Computed values

Task: estimate the DFT (PBEsol) result for LiFeSe$_2$ (#186).
Answer: energy of formation -0.58 eV per atom

Q: What does WC give for TaNbRu$_3$Co$_3$ (#115)?
A: The computed band gap is 0.00 eV.

Task: estimate the rev-vdW-DF2 result for CuSbF$_6$ (copper(I) hexafluoroantimonate) (#148).
Answer: computed band gap 0.00 eV

Q: What does MACE-MPA-0 (machine-learned potential) give for Rb$_2$SnCl$_4$I$_2$ (#139)?
A: The lowest optical phonon at the zone centre (negative if imaginary) is -28.32 cm⁻¹.

Task: estimate the r2SCAN meta-GGA result for MnFe$_5$CoGe (#10) (+3% biaxial strain parallel to (100), zero out-of-plane strain).
Answer: mean distance to the nearest neighbour 2.463 Å, shortest distance from Mn to its first shell of neighbours 2.458 Å and longest distance from Mn to its first shell of neighbours 2.991 Å

Q: What does vdW-DF3-opt1 give for NiAgIr$_3$ (#8)?
A: The density of states within about 0.2 eV of the Fermi level is 1.243 states/eV per atom.

Q: What does PBEsol+D3(BJ) give for SnSiGe2 (Pmc21)?
A: The energy of formation is 0.06 eV per atom.

Q: What does TM give for NiAu$_2$ (#63)?
A: The reflectance at 589 nm is 62.39 %, the refractive index at 589 nm is 2.612, the extinction coefficient at 589 nm is 3.838, the refractive index at 193 nm is 1.503 and the extinction coefficient at 193 nm is 1.586.